Computed values

| Formula | Symmetry | System | Functional | Remark | Result |
|---|---|---|---|---|---|
| bulk crystalline NiF2 | P42/mnm | etch reaction NiF2(s) + 2 NH3(g) → NiF2(NH3)2(g) | RPBE//r²SCAN+rVV10 | only r2SCAN+rVV10 has a lab check's verdict; a structure isn't fully relaxed; another spin state is close in energy | overall reaction energy per atom removed -0.31 eV |
| CH2CHCHC* → CHCHCHC* + H* on Al/Ru-terminated RuAl(110) | - | - | harmonic transition-state theory on optB88-vdW//rev-vdW-DF2 | the same calculation in rev-vdW-DF2 missed its lab check on barriers | log10 of the forward rate constant in s⁻¹ (200 °C) 10.6; log10 of the forward rate constant in s⁻¹ (300 °C) 11.1; log10 of the forward rate constant in s⁻¹ (400 °C) 11.4; log10 of the backward rate constant in s⁻¹ (300 °C, per site at unit coverages) 7.1 |
| α-Al2O3 | R-3c | Ca replacing Al paired with N replacing O, charge state 0, C1 symmetry | HSE06 at r²SCAN's lattice | - | bond length N-O (at the defect) 1.553 Å |
| wurtzite Al0.67Sc0.33N with substitutional Hf (8.33% of cations) and substitutional C (8.33% of anions) | - | cell and ions relaxed to zero stress, single Al28Sc16Hf4C4N44 SQS cell | DFT-r2SCAN | - | static permittivity perpendicular to c (at fixed strain) 10.30; static permittivity along c (at fixed strain) 16.39 |
| amorphous SiO2 with 4.1 OH per nm² | - | reaction O-H* + O-Ga(OH)2* → (O)2Ga(OH)* + H2O (condensation; following O-H* + GaMe3 → O-GaMe2* + CH4 and then O-GaMe2* + H2O → O-GaMe(OH)* + CH4 and then O-GaMe(OH)* + H2O → O-Ga(OH)2* + CH4; the grafted Ga is bonded to one O and one OH of the surface), 1.45 nm² cell | r²SCAN+rVV10 | one patch of a glass that a learned potential made | zero-point correction to the activation barrier -0.08 eV; zero-point correction to the reaction energy (to the separated products) -0.07 eV |
| a-Al2O3 on a-InGaZn4O7 | - | Zn atom (bonded to 4 O at 1.92 to 2.02 Å; 4.3 Å from the defect's centre; 5.1 Å into the amorphous InGaZn4O7 from the interface) at N on O's site with added H (charge +3; spin moment 1 μB; 5.8 Å into the amorphous InGaZn4O7 from the interface) in a stack | PBEsol ΔSCF on HSE06 geometries | atoms' shifts narrowly missed their lab check; one small model of the interface; includes a wider rearrangement of the stack; atoms move off their sites | initial-state part of the Zn 2p shift (relative to the same atom without the defect) 0.94 eV; final-state (screening) part of the Zn 2p shift (relative to the same atom without the defect) -0.16 eV |
| reaction Cu(CF3C(O)CC(CF3)O)(cod)* → Cu(cod)* + CF3C(O)CC(CF3)O* on Al/Cu-terminated η2-CuAl(001) (axes b < c < a) | - | cod: 1,5-cyclooctadiene | r²SCAN+rVV10//rev-vdW-DF2 | the same calculation in rev-vdW-DF2 missed its lab check | activation barrier from the adsorbed reactant 0.19 eV |
| surface reaction HCOOH_ads → HCOO_ads + H_ads on Ru(0001) with 4.9 × 10¹⁴ cm⁻² of preadsorbed C2H5 | - | lateral cell area: 1.02 nm² | harmonic transition-state theory on RPBE//rev-vdW-DF2 | the layer has a lower arrangement that the search missed; the search may have missed a lower arrangement of the layer; any barrier to entering the layer is left out | log10 of the reaction probability per collision from the gas (300 °C, if the layer doesn't block it) -10.4 |
| adsorbate-free bixbyite-structure In2O3(111) | - | band of the Hf-Cl stretch of Cl bonded to Hf (mixed with the In-O stretch of O bonded to Hf and two In; the higher in wavenumber of 2 such; one mode per cell) at the reacting site after the step HfCl4 → HfCl3* + Cl*, A_cell = 1.8 nm² | rev-vdW-DF2 | such values missed their lab check in r2SCAN+rVV10; the product may have lower forms | harmonic wavenumber 374 cm-1 |
| diamond-cubic Ge | Fd-3m | C on Ge's site next to N on Ge's site, at the measured lattice, charge -2, spin 1/2, about C1 symmetry, nucleus: Ge with 4 Ge at 2.46 to 2.52 Å, 5.59 Å from the atom with the most spin | DFT-HSE06 | probably depends on the cell's size | net spin on the atom (in its Voronoi cell) 0.028 electrons; net s spin on the atom (in its PAW sphere) 0.004 electrons; net p spin on the atom (in its PAW sphere) 0.014 electrons |
| a-In-Ga-O (cation ratio In:Ga = 2:1) | - | Ga atom (bonded to 5 O; 4.00 Å from the defect) at an O vacancy (charge 0; the missing O was bonded to 1 In and 2 Ga; nearest metals In at 1.8 Å, Ga at 1.8 Å, Ga at 2.7 Å, Ga at 3.0 Å and In at 3.6 Å) | DFT-r2SCAN | not checked against measurements; a learned potential made the glass; the structure isn't a minimum in HSE06; it may ionize in a larger cell; with the core hole its sign may differ | initial-state Ga 1s binding-energy shift (relative to its element's mean in the defect-free film) 0.01 eV; initial-state Ga 1s binding-energy shift (relative to the same atom without the defect) -0.04 eV |
| Co diffusion along the Σ13 (431)[-111] symmetric tilt grain boundary in fcc Cu | - | - | DFT-r2SCAN | this method missed its lab check | activation energy including any defect formation (along [-111]) 1.44 eV; activation energy including any defect formation (along [2-57]) 1.44 eV |
| Al diffusion along the Σ5 (310)[001] symmetric tilt grain boundary in bcc Mo | - | - | RPBE | the same calculation in r2SCAN missed its lab check | migration barrier of the Al interstitial or interstitialcy (along [001]) 0.97 eV; migration barrier of the Al interstitial or interstitialcy (along [1-30]) 0.97 eV |
| a-In-Ga-O (cation ratio In:Ga = 1:5) | - | Ga atom (bonded to 6 O; 3.27 Å from the defect) at an O vacancy holding two H (charge 0; as two H on metals; the missing O was bonded to 1 In and 2 Ga; nearest metals Ga at 2.0 Å, In at 2.0 Å, Ga at 2.4 Å, Ga at 3.0 Å and Ga at 3.2 Å) | DFT-r2SCAN | not checked against measurements; a learned potential made the glass; with the core hole its sign may differ | initial-state Ga 1s binding-energy shift (relative to its element's mean in the defect-free film) -0.19 eV; initial-state Ga 1s binding-energy shift (relative to the same atom without the defect) 0.08 eV |
| WS2 | - | S PKA, 2H, bonded to 3 W, 150-atom periodic cell, 0 K, lattice optimised with r2SCAN+rVV10, four-index PKA direction [-1 0.04 0.96 0.42], 4° from the closest bond, path 0.2 Å from the W atom lying 2.4 Å ahead, ER = 17.2 eV (single run) | DFT-r2SCAN | not checked against measurements | energy stored in the relaxed damage 6.59 eV |
| a-In-Zn-O (cation ratio In:Zn = 1:2) | - | O atom (bonded to 2 In and 2 Zn; 3.02 Å from the defect) at an O vacancy (charge +2; the missing O was bonded to 1 In and 3 Zn; nearest metals Zn at 2.5 Å, In at 2.8 Å, Zn at 2.9 Å, Zn at 3.0 Å and Zn at 3.1 Å) | LAK on r²SCAN geometries | such values missed their lab check; a learned potential made the glass | quadrupole coupling C_Q of ¹⁷O 2.32 MHz |
| reaction MoH2Cp2* → MoH2(Cp)* + (Cp)* on Si-terminated tetragonal MoSi2(112) precovered with 6.1 Cl per nm² | - | lateral cell area: 1.65 nm² | harmonic transition-state theory on r²SCAN+rVV10//rev-vdW-DF2 | the same calculation in rev-vdW-DF2 missed its lab check on clean surfaces' barriers; the surface itself rearranges; the layer rearranges into a higher form than its reference, and a lower one may exist; the search may have missed a lower arrangement of the layer; may include a further rebuilding of the surface; DFT didn't follow the whole path; may be too fast, as any rise to the separated fragments isn't counted | log10 of the reaction probability per collision from the gas (300 °C, if the layer doesn't block it) -20.0 |
| the reaction cyclo[CCHCHCHCH]* → cyclo[CCCHCHCH]* + H* on Al-terminated D023-ZrAl3(110) | - | - | rev-vdW-DF2 | this method missed its lab check | activation barrier from the adsorbed reactant 0.97 eV |
| hexagonal La2O3 | P-3m1 | Ge replacing La paired with N replacing O, lowest-energy structure taken separately for each charge | DFT-r2SCAN | not checked against measurements | transition level above valence band (+3/+2) 1.03 eV; pressure coefficient of the transition level's height above the valence band (+3/+2) -35 meV/GPa; pressure coefficient of the transition level's depth below the conduction band (+3/+2) 37 meV/GPa |
| rutile GeO2 | P42/mnm | Cu on Ge's site, net spin 3 μB at charge 0 and 2 μB at charge -1 | HISS | the carrier changes its orbital on the way; from an extrapolated curve; such barriers missed their lab check, and real ones can be far lower | classical capture barrier from the configuration-coordinate curves (hole capture at charge -1) 0.02 eV |
| amorphous InGaZnO_x (In/Ga/Zn molar ratio 5/1/3) | - | O atom (neighbours Zn at 1.97 Å (which has 4 O), Zn at 1.99 Å (4 O), In at 2.07 Å (5 O), In at 2.20 Å (6 O)), defect-free, melt-quenched sample 6, broadened by 1 eV, energy scale aligned to the experimental peak of ZnO | r²SCAN with a full core hole | not checked against measurements; a learned potential made the glass | peak cross-section of the O K-edge absorption (1st of 2 peaks) 1.13 Mb; peak cross-section of the O K-edge absorption (2nd of 2 peaks) 0.85 Mb |
| the reaction Hf(HCl)Cp(NH)Cl* → HfCp(NH)Cl* + HCl* on Hf/N-terminated HfN(100) | - | - | harmonic transition-state theory on optB88-vdW//rev-vdW-DF2 | the same calculation in rev-vdW-DF2 missed its lab check on barriers; only an estimate, as no saddle converged; a reactant or product has no intact minimum | log10 of the forward rate constant in s⁻¹ (200 °C) 10.7; log10 of the forward rate constant in s⁻¹ (300 °C) 11.0; log10 of the forward rate constant in s⁻¹ (400 °C) 11.2 |
| interstitial fluorine in amorphous InGaZnO4 quenched at 3 K/ps | - | - | DD-PBE0 | a learned potential made the glass; not checked against measurements; a lower hop is often missed; one hop doesn't show how mobile it is | standard deviation over sites of the lowest single-hop barrier (charge -1, F moves to another place) 0.40 eV |
| La-substituted polar orthorhombic HfO2 with La on 12.5% of cation sites and 3.12% of the O sites vacant to compensate it | - | coherently strained (001) film, +2% biaxial, disorder represented by one Hf28La4O62 quasirandom cell, single ferroelectric domain, 1-axis long, 3-axis parallel to the fluorite-referenced polarization | DFT (LDA) | not checked against measurements; the polar phase is strongly distorted | piezoelectric constant d33,f of a clamped film (along its normal) -3.92 pm/V |